{"compound": "cleavage of hydrogen from surface-bound CH2, with CH and H both staying adsorbed, on Al3Ta(110) terminated by aluminum", "method": "rev-vdW-DF2", "remark": "this method missed its lab check", "ETS − EIS, with the adsorbed reactant as initial state [eV]": 0.91}
{"compound": "the reaction Ru(dmbd)(CO)3* → Ru(CO)3* + dmbd* on Ru/Si-terminated CsCl-type RuSi(110)", "system": "dmbd: 2,3-dimethylbutadiene", "method": "rev-vdW-DF2", "remark": "this method missed its lab check; the path may rise further; only an estimate, as no saddle converged", "ETS − EIS, with the adsorbed reactant as initial state [eV]": 0.61, "saddle-point energy with respect to the gaseous reactant [eV]": -0.19}
{"compound": "CH2C(C)CH2(ads) → CH2C(C)CH(ads) + H(ads) on the Mo(111) surface", "method": "optB88-vdW//rev-vdW-DF2", "remark": "the same calculation in rev-vdW-DF2 missed its lab check", "ETS − EIS, with the adsorbed reactant as initial state [eV]": 0.54}
{"compound": "Ti(CH3)* → Ti* + CH3* on the N/Ti-terminated (100) surface of TiN", "method": "optB88-vdW//rev-vdW-DF2", "remark": "the same calculation in rev-vdW-DF2 missed its lab check", "ETS − EIS, with the adsorbed reactant as initial state [eV]": 1.09}
{"compound": "the reaction CH2OH* → CH2* + OH* on Ru(10-15)", "method": "r2SCAN+rVV10//rev-vdW-DF2", "remark": "the same calculation in rev-vdW-DF2 missed its lab check", "ETS − EIS, with the adsorbed reactant as initial state [eV]": 0.58}
{"compound": "AlH2Cl(ads) → AlHCl(ads) + H(ads) on the Cu(111) surface", "method": "RPBE//rev-vdW-DF2", "ETS − EIS, with the adsorbed reactant as initial state [eV]": 0.02, "saddle-point energy with respect to the gaseous reactant [eV]": -0.98}
{"compound": "CCHCO(ads) → CCHC(ads) + O(ads) on the Ir(211) surface", "method": "rev-vdW-DF2", "remark": "this method missed its lab check", "ETS − EIS, with the adsorbed reactant as initial state [eV]": 1.64}
{"compound": "the reaction WCl* → W* + Cl* on Si-terminated tetragonal WSi2(112)", "method": "optB88-vdW//rev-vdW-DF2", "remark": "the same calculation in rev-vdW-DF2 missed its lab check", "ETS − EIS, with the adsorbed reactant as initial state [eV]": 1.37}